Computed values

[rev-vdW-DF2] H/Si(110) (H-capped everywhere but the reacting site), band of the bend of GeH bonded to Ge and two Si (2 modes per cell) at the reacting site after the step GeH4(g) → GeH3* + H* (at two bonded surface atoms (bare Ge and bare Ge)), 1.3 nm² cell (remark: not checked against measurements; the product may have lower forms): IR intensity per cell with the field normal to the surface = 1.1 km/mol
[rev-vdW-DF2//r2SCAN+rVV10] crystalline ScF3 (Pm-3m), etch reaction ScF3(s) + NMe3(g) → ScF3(NMe3)(g) (remark: only r2SCAN+rVV10 has a lab check's verdict): overall energy of reaction per atom etched = 1.67 eV
[TASK] missing O atom near the SiO2-on-4H-SiC interface on the polar faces (model 3), 5.2 Å into the amorphous SiO2 from interface 2, the C face, (000-1), of 4H-SiC against SiO2, at a site bonded to 2 Si (remark: one site in one model; not converged with the cell's size; the same calculation in HSE06 missed its lab check): Hubbard U of the defect level, U_eff, with q = +1 as the middle charge state = -0.78 eV
[harmonic transition-state theory on rev-vdW-DF2] CHCCCHCCHO* dissociation to CHCCCHCCO* + H* at the (100) surface of iridium (remark: this method missed its lab check on barriers): lg(k_fwd/s⁻¹) at 200 °C = 8.2, lg(k_fwd/s⁻¹) at 300 °C = 9.2, lg(k_fwd/s⁻¹) at 400 °C = 9.9, log10 of the reverse rate coefficient in s⁻¹ per surface site at 300 °C, for unit coverages of the reacting species = 6.3